DFT results

HfO2 in Pca21, Ti on Hf's site next to a vacancy of O, charge -1, spin 1/2, on the O site with 4 Hf at a mean 2.18 Å, about C1 symmetry, nucleus: Ti with 6 O at 1.99 to 2.56 Å, part of the defect and with the most spin by r²SCAN on HSE06 geometries (remark: not checked against measurements; the electron may be partly the host's own) -> ⁴⁷Ti quadrupolar coupling constant 32.3 MHz
anatase (TiO2), nitrogen–nitrogen complex (N_O–N_O), charge +1, spin 1/2, about Cs symmetry, nucleus: Ti with 4 O at 1.84 to 1.93 Å and 2 N at 1.90 to 2.23 Å, 2.23 Å from the atom with the most spin by PBEsol on HSE06 geometries (remark: not checked against measurements; this charge is never the stable one) -> ⁴⁷Ti quadrupolar coupling constant 6.91 MHz
wurtzite AlN in P63mc, S on N's site next to Ti on Al's site, charge +1, spin 1/2, about Cs symmetry, nucleus: Ti with 4 N at 1.91 to 2.38 Å and 1 S at 2.36 Å, part of the defect and with the most spin by DD-PBE0 on HSE06 geometries (remark: not checked against measurements) -> ⁴⁷Ti quadrupolar coupling constant -31.4 MHz
HfSiO4 in I41/amd, B on Si's site next to Ti on Hf's site, charge 0, spin 1/2, about Cs symmetry, nucleus: Ti with 8 O at 1.98 to 2.28 Å, part of the defect, 2.03 Å from the atom with the most spin by HSE06 (remark: not checked against measurements; a lower, rearranged state exists) -> ⁴⁷Ti quadrupolar coupling constant 32.2 MHz, asymmetry parameter η 0.65
ordered Hf0.5Zr0.5O2 in Pc, magnesium–titanium complex (Mg_Hf–Ti_Hf), polar orthorhombic phase, Hf and Zr in alternate (001) planes, charge -1, spin 1/2, about C1 symmetry, nucleus: Ti with 7 O at 1.78 to 2.57 Å, part of the defect, 3.8 Å from the atom with the most spin by PBEsol on HSE06 geometries (remark: not checked against measurements; this charge is never the stable one) -> ⁴⁷Ti quadrupolar coupling constant -32.0 MHz
monoclinic ZrO2 in P21/c, La on Zr's site next to Ti on Zr's site, charge -2, spin 1/2, about C1 symmetry, nucleus: Ti with 7 O at 1.92 to 2.66 Å, part of the defect and with the most spin by HSE06 (remark: not checked against measurements) -> ⁴⁷Ti quadrupolar coupling constant -56.1 MHz, asymmetry parameter η 0.44
MgO in Fm-3m, F on O's site next to Ti on Mg's site, charge 0, spin 3/2, about Cs symmetry, nucleus: Ti with 5 O at 2.22 to 2.23 Å and 1 F at 2.28 Å, part of the defect and with the most spin by PBEsol on HSE06 geometries (remark: not checked against measurements) -> ⁴⁷Ti quadrupolar coupling constant 33.6 MHz